Calculated properties

Within r2SCAN on HSE06 geometries, a Sc–Mn defect pair (Sc_{Ga}–Mn_{Ga}) in gallium(III) nitride (GaN) (charge -1, spin 5/2, about Cs symmetry, nucleus: Mn with 4 N at 2.06 to 2.08 Å, part of the defect and with the most spin) (remark: not checked against measurements) is found to have a ⁵⁵Mn quadrupole coupling constant CQ of -2.07 MHz.